formula & space group & theory & remark & result \\
\hline
BiCaCuTe$_3$ & P2$_1$/m & DFT (PBEsol) & doubtful & directionally averaged hole effective mass (harmonic mean) 0.632 m0 \\
Br$_2$Cl$_2$HgK$_2$ & C2/m & r2SCAN meta-GGA & doubtful & directionally averaged hole effective mass (harmonic mean) 1.448 m0 \\
BeMgO$_4$Zn$_2$ & I-42m & DFT (PBEsol) & - & directionally averaged hole effective mass (harmonic mean) 0.832 m0; modulus of rigidity (Hill average) 57.46 GPa; modulus of elasticity (Hill average) 153.3 GPa; elastic stiffness c11 204.7 GPa; elastic stiffness c12 128.5 GPa \\
CaSb$_2$Sr$_2$ & Cmc2$_1$ & DFT (PBEsol) & - & directionally averaged hole effective mass (harmonic mean) 0.452 m0; modulus of rigidity (Hill average) 12.59 GPa; modulus of elasticity (Hill average) 31.92 GPa; polycrystalline Poisson's ratio ν (Hill average) 0.268; longitudinal acoustic velocity (polycrystalline average) 3.063 km/s \\
Br$_3$ClP$_4$Se$_4$ & Cm & rVV10 & - & directionally averaged hole effective mass (harmonic mean) 0.782 m0; modulus of rigidity (Hill average) 11.67 GPa; modulus of elasticity (Hill average) 29.83 GPa; polycrystalline Poisson's ratio ν (Hill average) 0.278 \\
CaCu$_2$Se$_2$ & P-3m1 & r2SCAN+SOC & - & directionally averaged hole effective mass (harmonic mean) 0.310 m0 \\
Ba$_3$CdO$_4$ & Cmmm & DFT (PBEsol) & doubtful & directionally averaged hole effective mass (harmonic mean) 0.840 m0 \\
Al$_5$As$_2$P$_2$Sb & R3m & vdW-DF3-opt2 & - & directionally averaged hole effective mass (harmonic mean) 0.283 m0 \\